Simulation summary

| Formula | Space group | Case | Functional | Work function φ [eV] |
|---|---|---|---|---|
| Fe2CoNi2 | R-3m | (10-11) surface, 6.4 Å film | r2SCAN meta-GGA | 4.57 |
| (100) YNiAl2 surface | No. 65 | 10.4 Å film | DFT (PBEsol) | 4.22 |
| (100) HfNiGe surface | No. 62 | 9.7 Å film | HSE06 hybrid DFT | 4.54 |
| (10-10) BaPdIn surface | No. 189 | 13.4 Å film | HISS | 1.98 |